{"formula": "sulvanite-type Cu3NbTe4", "case": "gap: HSE06, wavelength: 589, thickness: 500", "xc": "an independent-particle absorption spectrum (r2SCAN+rVV10, shifted to HSE06's gap)", "calculated blueshift of the optical absorption onset from the electronic band gap [eV]": 0.57, "refractive index at 589 nm": 4.12, "double refraction for 589 nm light": 0.000}
{"formula": "orthorhombic CaTiO3", "case": "gap: G0W0, wavelength: 589, thickness: 500", "xc": "an independent-particle absorption spectrum (r2SCAN, shifted to G0W0's gap)", "calculated blueshift of the optical absorption onset from the electronic band gap [eV]": 0.04, "refractive index at 589 nm": 2.27, "double refraction for 589 nm light": 0.005, "measured": "refractive index = 2.35 (average over directions), size of the birefringence = 0.017 (perovskite, at 589 nm)"}
{"formula": "tetragonal TlBC4N4", "sg": "I41/a", "case": "gap: G0W0, wavelength: 589, thickness: 500", "xc": "an independent-particle absorption spectrum (r2SCAN+rVV10, shifted to G0W0's gap)", "calculated blueshift of the optical absorption onset from the electronic band gap [eV]": 0.01, "refractive index at 589 nm": 1.66, "double refraction for 589 nm light": 0.021}
{"formula": "triclinic TlAg15Ga16Se24S8", "sg": "P1", "case": "gap: HSE06, wavelength: 589, thickness: 500", "xc": "an independent-particle absorption spectrum (r2SCAN, shifted to HSE06's gap)", "calculated blueshift of the optical absorption onset from the electronic band gap [eV]": 0.29, "refractive index at 589 nm": 2.97, "double refraction for 589 nm light": 0.180}
{"formula": "La2NBr2F", "sg": "Ibam", "case": "gap: G0W0, wavelength: 589, thickness: 500", "xc": "an independent-particle absorption spectrum (r2SCAN, shifted to G0W0's gap)", "calculated blueshift of the optical absorption onset from the electronic band gap [eV]": 0.83, "refractive index at 589 nm": 2.08, "double refraction for 589 nm light": 0.061}
{"formula": "BaSi4O9", "sg": "P-6c2", "case": "gap: G0W0, wavelength: 193, thickness: 500", "xc": "an independent-particle absorption spectrum (r2SCAN, shifted to G0W0's gap)", "calculated blueshift of the optical absorption onset from the electronic band gap [eV]": 1.42, "refractive index at 193 nm": 1.69, "double refraction for 193 nm light": 0.016}
{"formula": "In2Ge2O7", "sg": "Fd-3m", "case": "gap: HSE06, wavelength: 589, thickness: 500", "xc": "an independent-particle absorption spectrum (r2SCAN, shifted to HSE06's gap)", "calculated blueshift of the optical absorption onset from the electronic band gap [eV]": 0.90, "refractive index at 589 nm": 2.02, "double refraction for 589 nm light": 0.000}
{"formula": "tetragonal ordered CuGa0.5Al0.5Te2", "sg": "I-4", "case": "gap: HSE06, wavelength: 589, thickness: 500", "xc": "an independent-particle absorption spectrum (r2SCAN+rVV10, shifted to HSE06's gap)", "calculated blueshift of the optical absorption onset from the electronic band gap [eV]": 0.19, "refractive index at 589 nm": 3.64, "double refraction for 589 nm light": 0.042}
{"formula": "tetragonal BaHfN2", "sg": "P4/nmm", "case": "gap: HSE06, wavelength: 589, thickness: 500", "xc": "an independent-particle absorption spectrum (r2SCAN+rVV10, shifted to HSE06's gap)", "calculated blueshift of the optical absorption onset from the electronic band gap [eV]": 0.05, "refractive index at 589 nm": 2.72, "double refraction for 589 nm light": 0.067}
{"formula": "stannite CuZn2GaSe4", "case": "gap: HSE06, wavelength: 589, thickness: 500", "xc": "an independent-particle absorption spectrum (r2SCAN, shifted to HSE06's gap)", "calculated blueshift of the optical absorption onset from the electronic band gap [eV]": 0.08, "refractive index at 589 nm": 2.89, "double refraction for 589 nm light": 0.067}
{"formula": "rhombohedral TlNdSe2", "sg": "R-3m", "case": "gap: HSE06, wavelength: 589, thickness: 500", "xc": "an independent-particle absorption spectrum (r2SCAN, shifted to HSE06's gap)", "remark": "4f levels left out", "calculated blueshift of the optical absorption onset from the electronic band gap [eV]": 0.83, "refractive index at 589 nm": 3.00, "double refraction for 589 nm light": 0.038}
{"formula": "orthorhombic ZrSnO4", "sg": "Cmmm", "case": "gap: HSE06, wavelength: 589, thickness: 500", "xc": "an independent-particle absorption spectrum (r2SCAN, shifted to HSE06's gap)", "calculated blueshift of the optical absorption onset from the electronic band gap [eV]": 0.71, "refractive index at 589 nm": 2.03, "double refraction for 589 nm light": 0.120}